The recoil ejection of GeCl from the surface of (100)-oriented Si0.5Ge0.5 (2×1 surface reconstruction, termination of 1 Cl/dimer atom) (kick along the outward normal to the group GeCl as a whole, which has 2 Ge-Ge and 1 Ge-Si bonds to the surface and whose Ge lies 2.05 Å below the highest atom, 1.22 nm² cell at 0 K, one trajectory after a recoil of 7.011 eV) was studied in r²SCAN molecular dynamics, where its rise of the GeCl (at 171.98 fs) equals 3.54 Å and its rise of the GeCl (at 215.7 fs) equals 4.01 Å.